First-principles data

Ta₅NbSi₄ (P4/m) by WC (remark: doubtful: it includes the strain energy of another functional's geometry) → energy of mixing from Nb3Si2 and Ta3Si2 in the P4/mbm structure 7.385 meV/atom